Au5Si3 (P4/mmm, tetragonal) / PBEsol / volume per atom 16.5 Å³/atom
Ti10Zn8AlGa (I4/mmm, tetragonal) / r2SCAN / volume per atom 15.3 Å³/atom